{"formula": "ZrTi4Se10", "sg": "P-3m1, no. 164", "case": "neutral titanium monovacancy (site 1 of 2), 45 atoms per supercell", "xc": "r²SCAN+D3(BJ)", "average outward breathing displacement of the defect's nearest neighbours [Å]": -0.099, "greatest distance moved by any host atom [Å]": 0.163}
{"formula": "Lu2Zr2O7", "sg": "C2/m, no. 12", "xc": "r²SCAN", "average electron effective mass [m_e]": 0.50}
{"formula": "Zr2GaN", "sg": "R3m, no. 160", "case": "(11-20) surface, 8.1 Å thick film", "xc": "r²SCAN+SOC", "E_vac − EF [eV]": 2.99}
{"formula": "Ga7P6As", "sg": "Cm, no. 8", "case": "neutral arsenic-on-phosphorus antisite defect (site 6 of 6), 28-site supercell, all Δμ = 0 relative to the elemental phases", "xc": "PET-OMat-S+D3(BJ) (machine-learned potential)", "defect formation enthalpy ΔHf [eV]": 0.28}
{"formula": "In2Ga3As3Sb2", "sg": "Imm2, no. 44", "xc": "PET-OMat-S+D3(BJ) (machine-learned potential)", "remark": "without LO-TO splitting", "ω_max(Γ) [cm⁻¹]": 248}
{"formula": "WN2", "sg": "P6422, no. 181", "xc": "r²SCAN+D3(BJ)", "calculated smallest valence-to-conduction band gap at the same k-point [eV]": 1.358}
{"formula": "SrMg2Rh", "sg": "Cmcm, no. 63", "case": "indium-on-magnesium substitution, 1 of 16 replaced", "xc": "HSE", "substitutional energy [eV]": -0.52}
{"formula": "CdZn2O3", "sg": "Cc, no. 9", "case": "neutral cadmium monovacancy, 36 atoms per supercell", "xc": "HSE", "calculated largest eigenvalue gap in the neighborhood of the Fermi level [eV]": 1.345, "calculated highest occupied to lowest unoccupied eigenvalue gap [eV]": 0.088, "net magnetic moment of the simulation cell (spin only) [μB]": 2, "maximum local spin moment [μB]": 0.444}